DFT results

Crystal	Space group	Case	Method	d_NN(P–Cd) at q = -3 [Å]	off-center distance of the P dopant, charge state -3 [Å]
cubic ordered Mg₀.₇₅Cd₀.₂₅Te	P4̄3m, cubic	substitutional P impurity at the Mg site (PMg), ordered phase of the alloy	DD-RSH-CAM	2.47	2.86